First-principles data

trigonal InGa3Te4 in P3m1, trigonal, Sn(In) center, 1 in 4 | PBE+D3(BJ) | a 4.125 Å | cell parameter along the c axis 16.89 Å | mean distance between the dopant and its 4 nearest neighbours 2.834 Å | per-atom volume change ΔV/V_0 -0.001 %
cubic SrPbNb2O6 in Fm-3m, cubic | PBEsol (remark: doubtful: the cell and its end members may not have kept one structure) | mixing energy relative to PbNbO3 and SrNbO3 in the Pm-3m structure 0.233 meV atom⁻¹
hexagonal Si2CGe in P63mc, hexagonal, (10-10)-oriented surface, 5.9 Å film | PBEsol | nearest-neighbor distance averaged over all atoms 2.015 Å | height difference between the highest and lowest nuclei in the film 6.226 Å | minimum distance between any two atoms 1.812 Å
rhombohedral InGaZnO4 in R3m, rhombohedral, Hg(Ga) center, 1 in 4 | RPBE (remark: doubtful: a missing or small moment may come from starting with too little spin, or none) | net spin magnetic moment per cell 0.000 μB | largest local spin magnetic moment μ_spin 0.000 μB
monoclinic Sc2Ti2O7 in C2/m, monoclinic, Mg(Sc) center, 16.7% Mg | r2SCAN | net spin magnetic moment per cell 0.999 μB | largest local spin magnetic moment μ_spin 0.140 μB
trigonal Mn2P2As3Br3 in P31m, trigonal | PBE | magnetic moment 0.9 μ_B/atom
NiAs-type MoN, (10-10)-oriented surface, 10.0 Å film | optB88-vdW (remark: doubtful: it includes the strain energy of another functional's geometry) | γ_surf 1.6 J m-2
trigonal Sn2SSeTe2 in P3m1, trigonal, Bi(Te) center (site 2 of 2), 25% Bi | r2SCAN+D3(BJ) | electronic density of states near the Fermi level (within about 0.4 eV) 0.332 states/eV per atom
orthorhombic TiTaSi2 in Immm, orthorhombic | PBE | atomic volume 15 Å³/atom
trigonal SiGe in P-3m1, trigonal, (11-20)-oriented surface, 5.9 Å film, hydrogen-capped | HSE06 | theoretical lowest direct bandgap 3.001 eV
rhombohedral Si2GeSn in R3m, rhombohedral | PBEsol | atomic volume 24 Å³/atom
ThRu2Ge2 in I4/mmm, (100) surface, 6.4 Å film | PBEsol | workfunction 4.2 eV
CoPd, thin (001)-oriented layer, about 9 Å thick ({311} on the underlying cubic axes), with Pt for the outermost Pd | PBEsol | magnetic moment 1.2 μ_B/atom
Zr3CN2 in P-3m1, neutral C vacancy, 24-atom cell, from the pure elements | SevenNet-0 (machine-learned potential) | ΔE_f 1.9 eV
rhombohedral Cd4ZnS3Se2 in R3m, rhombohedral | PBEsol | B_0 59 GPa
B2 IrAl in Pm-3m, (110) surface, 14.8 Å film | PBEsol | workfunction 5.1 eV